Simulation summary

Compound, Method, Remark, "Harmonic-oscillator adsorption free energy at 10 Pa, 200 °C [eV]", "Harmonic-oscillator adsorption free energy at 10 Pa, 300 °C [eV]", "Harmonic-oscillator adsorption free energy at 10 Pa, 400 °C [eV]"
Al(CH₃)F₂(ads) on NiAl(110) with Al/Ni termination, rev-vdW-DF2, this method missed its lab check on binding energies, -0.40, -0.13, 0.14